B2GP-PLYP-D3(BJ)//ωB97X-D3(BJ) predicts that the process Mn(OAc)2(g) + e⁻ → Mn(OAc)(g) + OAc⁺(g, rearranged) + 2e⁻ (remark: not checked against measurements) has a thermodynamic energy threshold E_thr at 0 K of 12.45 eV.

B2GP-PLYP-D3(BJ)//ωB97X-D3(BJ) gives the dipolar dissociation (DD) channel e⁻ + SiBr2I → I⁻ + [SiBr2]⁺ + e⁻ (gas phase) (remark: not checked against measurements) a thermodynamic energy threshold E_thr at 0 K of 7.73 eV.

B2GP-PLYP-D3(BJ)//ωB97X-D3(BJ) gives the gas-phase dissociative electron attachment e⁻ + Ru(EtCp)Me(CO) → Ru(EtCp)(CO) + CH3⁻ (remark: not checked against measurements) a thermodynamic energy threshold E_thr at 0 K of 2.66 eV.

PBE0-D3(BJ)//ωB97X-D3(BJ) predicts that dissociative electron ionisation of an isolated ZrCl4(CO) molecule into ZrCl3(CO)⁺, atomic chlorine and 2 outgoing electrons (remark: not checked against measurements) has a thermodynamic energy threshold E_thr at 0 K of 11.70 eV.

PBE0-D3(BJ)//ωB97X-D3(BJ) predicts that the gas-phase dissociative electron attachment e⁻ + N2H → N2 + H⁻ (parent molecule: diazenyl radical) (remark: not checked against measurements; the neutral has a lower form) has a thermodynamic energy threshold E_thr at 0 K of -0.68 eV.

r2SCAN-D4//ωB97X-D3(BJ) predicts that the gas-phase dissociative electron attachment e⁻ + ScCl3(OH2) → ScCl3⁻ + H2O (remark: not checked against measurements) has a thermodynamic energy threshold E_thr at 0 K of -0.61 eV.

r2SCAN-D4//ωB97X-D3(BJ) predicts that the gas-phase electron-impact dissociative ionization Ca(allyl) + e⁻ → Ca⁺ + allyl + 2e⁻ (remark: not checked against measurements) has a thermodynamic energy threshold E_thr at 0 K of 7.64 eV.

CCSD(T)//ωB97X-D3(BJ) predicts that gas-phase negative ion formation via e⁻ + WFCl3 → WFCl2⁻ + Cl (remark: not checked against measurements; a ground state's spin is unsure) has a thermodynamic energy threshold E_thr at 0 K of 2.18 eV.

r2SCAN-D4//ωB97X-D3(BJ) gives the gas-phase dissociative electron attachment e⁻ + Sn(nBu)Cl3 → Sn(nBu)Cl2 + Cl⁻ (remark: not checked against measurements) a thermodynamic energy threshold E_thr at 0 K of 0.14 eV.

PBE0-D3(BJ)//ωB97X-D3(BJ) gives the gas-phase dissociative electron attachment e⁻ + InMe2(NH2) → InMe2 + NH2⁻ (remark: not checked against measurements) a thermodynamic energy threshold E_thr at 0 K of 2.60 eV.

r2SCAN-D4//ωB97X-D3(BJ) predicts that the gas-phase dissociative ionization e⁻ + HfHCl → HfH + Cl⁺ + 2 e⁻ (remark: not checked against measurements) has a thermodynamic energy threshold E_thr at 0 K of 18.35 eV.

B2GP-PLYP-D3(BJ)//ωB97X-D3(BJ) predicts that the gas-phase dissociative electron attachment e⁻ + CF3CF2CHF2 → n-C3F7⁻ + H (parent molecule: 1,1,1,2,2,3,3-heptafluoropropane) (remark: not checked against measurements) has a thermodynamic energy threshold E_thr at 0 K of 2.35 eV.

ωB97M-V//ωB97X-D3(BJ) gives the gas-phase dissociative electron attachment e⁻ + InMe(SiH3) → In(SiH3) + CH3⁻ (remark: not checked against measurements) a thermodynamic energy threshold E_thr at 0 K of 1.23 eV.

CCSD(T)//ωB97X-D3(BJ) predicts that the gas-phase dissociative ionization e⁻ + SnCl(NMe2) → SnCl⁺ + NMe2 + 2 e⁻ (remark: not checked against measurements) has a thermodynamic energy threshold E_thr at 0 K of 10.04 eV.

PBE0-D3(BJ)//ωB97X-D3(BJ) gives the gas-phase dissociative electron attachment e⁻ + Zr(OMe)4(OH2) → Zr(OMe)3(OH2) + OCH3⁻ (remark: not checked against measurements) a thermodynamic energy threshold E_thr at 0 K of 3.27 eV.

PBE0-D3(BJ)//ωB97X-D3(BJ) gives the gas-phase dissociative ionization e⁻ + Zr(NMe2)(OH)2 → Zr(OH)2 + NMe2⁺ + 2 e⁻ (remark: not checked against measurements; a ground state's spin is unsure; the ion is taken intact, though it has a lower isomer) a thermodynamic energy threshold E_thr at 0 K of 12.61 eV.

PBE0-D3(BJ)//ωB97X-D3(BJ) predicts that the dipolar dissociation (DD) channel e⁻ + BOBr → O⁻ + [BBr]⁺ + e⁻ (gas phase) (remark: not checked against measurements) has a thermodynamic energy threshold E_thr at 0 K of 16.42 eV.

r2SCAN-D4//ωB97X-D3(BJ) predicts that the gas-phase dissociative ionization e⁻ + CF2=CH → CF2⁺ + CH + 2 e⁻ (parent molecule: 2,2-difluorovinyl radical) (remark: not checked against measurements) has a thermodynamic energy threshold E_thr at 0 K of 16.40 eV.

PBE0-D3(BJ)//ωB97X-D3(BJ) predicts that the gas-phase dissociative ionization e⁻ + Ru(PMe3) → Ru + PMe3⁺ + 2 e⁻ (remark: not checked against measurements; an atom's spin-orbit lowering may be too small) has a thermodynamic energy threshold E_thr at 0 K of 9.05 eV.

r2SCAN-D4//ωB97X-D3(BJ) predicts that the gas-phase dissociative ionization e⁻ + W(CO)4(CNMe) → W(CO)3(CNMe) + CO⁺ + 2 e⁻ (CNMe: methyl isocyanide) (remark: not checked against measurements) has a thermodynamic energy threshold E_thr at 0 K of 15.92 eV.

B2GP-PLYP-D3(BJ)//ωB97X-D3(BJ) gives dissociative electron ionisation of an isolated CClBrI2 molecule into CClI2⁺, atomic bromine and 2 outgoing electrons (remark: this method's mean absolute error is over its lab check's limit) a thermodynamic energy threshold E_thr at 0 K of 9.73 eV.

r2SCAN-D4//ωB97X-D3(BJ) gives the gas-phase dissociative electron attachment e⁻ + LaCl2(SMe) → LaCl2 + SMe⁻ (remark: not checked against measurements) a thermodynamic energy threshold E_thr at 0 K of 1.92 eV.

r2SCAN-D4//ωB97X-D3(BJ) predicts that the gas-phase dissociative electron attachment e⁻ + Fe(CO)3(CNMe) → Fe(CO)3 + CNMe⁻ (as loosely held pieces) (CNMe: methyl isocyanide) (remark: not checked against measurements; a ground state's spin is unsure) has a thermodynamic energy threshold E_thr at 0 K of 1.93 eV.

r2SCAN-D4//ωB97X-D3(BJ) gives ion-pair production in the gas phase (e + GaH2(AsH3) → AsH3⁺ + GaH2⁻ + e) (remark: not checked against measurements) a thermodynamic energy threshold E_thr at 0 K of 9.05 eV.